DFT results

MgGeN2 [R3m], +1% uniaxial strain along [0001] by r2SCAN => strain energy 1.005 meV atom⁻¹, uniaxial stress σ (positive in tension) 2.908 GPa
strontium dioxide [No. 63], +2.25% uniaxial strain parallel to [001] by PET-MAD-S 1.6 (machine-learned potential) (remark: doubtful: it relaxed to a cell whose proportions differ from the given one's by over 8%) => strain energy 4.265 meV atom⁻¹, uniaxial stress σ (positive in tension) 3.531 GPa
ordered AlP$_{0.5}$As$_{0.5}$ [No. 115], ε = +2.4% along [001], all other strain components zero by PET-MAD-S 1.6 (machine-learned potential) => strain energy 4.434 meV atom⁻¹, uniaxial stress σ (positive in tension) 2.668 GPa
VPd$_7$ [No. 139], ε = +2% along [110], all other strain components zero by PET-OMAD-S (machine-learned potential) => strain energy 5.102 meV atom⁻¹, uniaxial stress σ (positive in tension) 5.529 GPa
Ge$_5$Si [No. 156], -0.8% uniaxial strain parallel to [0001] by r2SCAN => strain energy 0.794 meV atom⁻¹, uniaxial stress σ (positive in tension) -1.320 GPa
CdZnHg2STe3 [Amm2], -1.6% biaxial strain in the (001) plane by PBEsol => strain energy 2.334 meV atom⁻¹, mean in-plane stress σ$_∥$ (positive = tensile) -0.781 GPa
GeSi$_6$C [No. 156], biaxially strained by +1.5% in the (0001) plane, cell otherwise fixed by PET-MAD-S 1.6 (machine-learned potential) => strain energy 5.601 meV atom⁻¹, mean in-plane stress σ$_∥$ (positive = tensile) 3.239 GPa
InGa$_3$AsBi$_3$ [No. 38], biaxially strained by +1% in the (001) plane, cell otherwise fixed by LDA => strain energy 1.820 meV atom⁻¹, mean in-plane stress σ$_∥$ (positive = tensile) 1.053 GPa
Ga2Al3As5 [Cm], -1.6% uniaxial strain along [100] by SevenNet-0 (machine-learned potential) => strain energy 1.770 meV atom⁻¹, uniaxial stress σ (positive in tension) -1.495 GPa
ordered CaTiSn$_{0.5}$Si$_{0.5}$O$_5$ [No. 5], under biaxial strain of +2.25% in the (010) plane by r2SCAN+D3(BJ) => strain energy 7.596 meV atom⁻¹, mean in-plane stress σ$_∥$ (positive = tensile) 4.264 GPa
lead monotelluride [No. 194], under biaxial strain of +1.2% in the (11$\bar{2}$0) plane by r2SCAN => strain energy 2.131 meV atom⁻¹, mean in-plane stress σ$_∥$ (positive = tensile) 0.805 GPa
Sc$_3$CuO$_6$ [No. 2], under biaxial strain of -1.5% in the (010) plane by MACE-MPA-0 (machine-learned potential) => strain energy 5.142 meV atom⁻¹, mean in-plane stress σ$_∥$ (positive = tensile) -4.986 GPa
ordered Mg$_{0.5}$Cd$_{0.5}$S [No. 160], ε = +1% along [0001], all other strain components zero by r2SCAN => strain energy 0.598 meV atom⁻¹, uniaxial stress σ (positive in tension) 0.988 GPa
Si$_2$CGe [No. 122], under biaxial strain of -2.25% in the (001) plane by r2SCAN => strain energy 12.89 meV atom⁻¹, mean in-plane stress σ$_∥$ (positive = tensile) -6.292 GPa
Al2SiTe [I-42d], +2.25% shear strain between [001] and [100] by TM => strain energy 1.542 meV atom⁻¹, stress in shear 0.849 GPa
tellurium [No. 152], +0.5% uniaxial strain parallel to [0001] by PBEsol+D3(BJ) (remark: doubtful: it relaxed to a cell whose proportions differ from the given one's by over 8%) => strain energy 0.177 meV atom⁻¹, uniaxial stress σ (positive in tension) 0.332 GPa
iron monoaluminide [No. 74], under biaxial strain of +1% in the (001) plane by PET-OMat-S (machine-learned potential) => strain energy 1.758 meV atom⁻¹, mean in-plane stress σ$_∥$ (positive = tensile) 2.257 GPa
Ga2SiSe [I-42d], +1% biaxial strain in the (100) plane, other dimensions held by r2SCAN => strain energy 2.046 meV atom⁻¹, mean in-plane stress σ$_∥$ (positive = tensile) 1.385 GPa
SnGeSi6 [Pm], +1.5% shear strain between [100] and [001] by r2SCAN => strain energy 0.711 meV atom⁻¹, stress in shear 0.689 GPa
YRuIr [No. 74], under biaxial strain of +1.5% in the (001) plane by PET-OMAD-S (machine-learned potential) => strain energy 5.203 meV atom⁻¹, mean in-plane stress σ$_∥$ (positive = tensile) 3.107 GPa
chalcopyrite CuInSe2 [I-42d], +1.6% uniaxial strain along [110], other dimensions held by r2SCAN => strain energy 1.893 meV atom⁻¹, uniaxial stress σ (positive in tension) 1.523 GPa
Rb2Cu2HfS4 [C222], +3% uniaxial strain along [001], other dimensions held by r2SCAN-L => strain energy 4.529 meV atom⁻¹, uniaxial stress σ (positive in tension) 2.096 GPa
r-boron nitride, +2% uniaxial strain parallel to [11$\bar{2}$0] by LDA => strain energy 9.105 meV atom⁻¹, uniaxial stress σ (positive in tension) 16.93 GPa
Rb$_2$K$_2$BeAsP [No. 160], -3% uniaxial strain parallel to [11$\bar{2}$0] by r2SCAN+D4 => strain energy 2.492 meV atom⁻¹, uniaxial stress σ (positive in tension) -0.760 GPa